Computed values

Within HSE06@PBE, the (010) surface of GaAlSb2 in Pmc21 (7.5 Å film) is found to have an electron affinity of 3.7 eV.
Within DFT-HSE06, a (11-20)-oriented delafossite CuLaO2 surface (7.7 Å film) is found to have an electron affinity of 1.3 eV.
A (100) film of MgF2 (about 9 Å thick, with H for the outermost F) was studied in DFT-PBEsol, where its electron affinity equals 2.3 eV.
Within DFT (LDA), a (100) film of Ga2O3 (about 12 Å thick, with Al for the outermost Ga) is found to have an electron affinity of 4.7 eV.